DFT results

r2SCAN run on Pd2PtAgB (palladium platinum silver boride) (P4/mmm, tetragonal) finished: Pd 4d projected DOS at the Fermi level (states/eV per Pd atom) = 0.085, Pt 5d projected DOS at the Fermi level (states/eV per Pt atom) = 0.076, Ag 4d projected DOS at the Fermi level (states/eV per Ag atom) = 0.011, B 2p projected DOS at the Fermi level (states/eV per B atom) = 0.089
r²SCAN+rVV10 run on Sr6Sb2ON (Fm-3m, cubic) finished: Sr 4d projected DOS at the Fermi level (states/eV per Sr atom) = 0.31, Sb 5s projected DOS at the Fermi level (states/eV per Sb atom) = 0.013, Sb 5p projected DOS at the Fermi level (states/eV per Sb atom) = 0.042, O 2p projected DOS at the Fermi level (states/eV per O atom) = 0.005, N 2p projected DOS at the Fermi level (states/eV per N atom) = 0.006
r2SCAN run on Ti2NbMn2 (Cmcm) finished: Ti 3d projected DOS at the Fermi level (states/eV per Ti atom) = 0.47, Nb 4d projected DOS at the Fermi level (states/eV per Nb atom) = 0.34, Mn 3d projected DOS at the Fermi level (states/eV per Mn atom) = 0.51
r2SCAN run on intermetallic BaGa2Sn (Pnma, orthorhombic) finished: Ba 5d projected DOS at the Fermi level (states/eV per Ba atom) = 0.29, Ga 4s projected DOS at the Fermi level (states/eV per Ga atom) = 0.042, Ga 4p projected DOS at the Fermi level (states/eV per Ga atom) = 0.21, Sn 5s projected DOS at the Fermi level (states/eV per Sn atom) = 0.078, Sn 5p projected DOS at the Fermi level (states/eV per Sn atom) = 0.18
r2SCAN run on intermetallic La2CoAl8 (P4/mmm, tetragonal) finished: La 5d projected DOS at the Fermi level (states/eV per La atom) = 0.44, La 4f projected DOS at the Fermi level (states/eV per La atom) = 0.078, Co 3d projected DOS at the Fermi level (states/eV per Co atom) = 0.54, Al 3p projected DOS at the Fermi level (states/eV per Al atom) = 0.20
r2SCAN run on intermetallic CoPt2 (Immm, orthorhombic) finished: Co 3d projected DOS at the Fermi level (states/eV per Co atom) = 0.80, Pt 5d projected DOS at the Fermi level (states/eV per Pt atom) = 0.49
r2SCAN run on WAlSi (I4mm) finished: W 5d projected DOS at the Fermi level (states/eV per W atom) = 0.99, Al 3p projected DOS at the Fermi level (states/eV per Al atom) = 0.19, Si 3p projected DOS at the Fermi level (states/eV per Si atom) = 0.15
r²SCAN+rVV10 run on CsNiPaTe3 (cesium nickel protactinium telluride) (P2_1/m, monoclinic) finished: Ni 3d projected DOS at the Fermi level (states/eV per Ni atom) = 0.21, Pa 6d projected DOS at the Fermi level (states/eV per Pa atom) = 0.24, Pa 5f projected DOS at the Fermi level (states/eV per Pa atom) = 1.36, Te 5s projected DOS at the Fermi level (states/eV per Te atom) = 0.002, Te 5p projected DOS at the Fermi level (states/eV per Te atom) = 0.057
r2SCAN run on YNiPdGe2 (yttrium nickel palladium germanide) (I-4m2, tetragonal) finished: Y 4d projected DOS at the Fermi level (states/eV per Y atom) = 0.72, Ni 3d projected DOS at the Fermi level (states/eV per Ni atom) = 0.90, Pd 4d projected DOS at the Fermi level (states/eV per Pd atom) = 0.34, Ge 4s projected DOS at the Fermi level (states/eV per Ge atom) = 0.042, Ge 4p projected DOS at the Fermi level (states/eV per Ge atom) = 0.34
r2SCAN run on Zr2RhPt9 (P4/mmm) finished: Zr 4d projected DOS at the Fermi level (states/eV per Zr atom) = 0.25, Rh 4d projected DOS at the Fermi level (states/eV per Rh atom) = 2.05, Pt 5d projected DOS at the Fermi level (states/eV per Pt atom) = 0.60
r2SCAN run on Ti6MoNi5 (Immm) finished: Ti 3d projected DOS at the Fermi level (states/eV per Ti atom) = 1.29, Mo 4d projected DOS at the Fermi level (states/eV per Mo atom) = 0.33, Ni 3d projected DOS at the Fermi level (states/eV per Ni atom) = 0.69
r2SCAN run on ErTiSi (erbium titanium silicide) (P4/nmm, tetragonal) finished: Er 5d projected DOS at the Fermi level (states/eV per Er atom) = 0.54, Ti 3d projected DOS at the Fermi level (states/eV per Ti atom) = 0.51, Si 3p projected DOS at the Fermi level (states/eV per Si atom) = 0.10